Calculated properties

* LiCr2Mo3O12 [P-1], element: Mo: PBEsol+U+V (U and V by linear response) fundamental gap from Hubbard-corrected PBEsol (PBEsol+U+V) 0.72 eV
* Ag11V6O26 [P-1], element: Ag: PBEsol+U+V (U and V by linear response) fundamental gap from Hubbard-corrected PBEsol (PBEsol+U+V) 1.02 eV
* rhombohedral BiFeO3, element: Fe: PBEsol+U+V (U and V by linear response) fundamental gap from Hubbard-corrected PBEsol (PBEsol+U+V) 2.66 eV